{"compound": "CrAlGa₂Se₆", "space_group": "C2/c", "method": "r2SCAN shifted to the HSE06 gap", "principal refractive index at 589 nm (22° from a)": 3.38, "refractive index (589 nm, 11° from c)": 3.42, "nb(589 nm)": 3.42}
{"compound": "ordered SrNi₂Ge₀.₅Si₀.₅", "space_group": "P3̄m1", "method": "DFT-r2SCAN", "interband imaginary permittivity ε″ at 3 eV": 6.5, "interband imaginary permittivity ε″ at 5 eV": 4.6}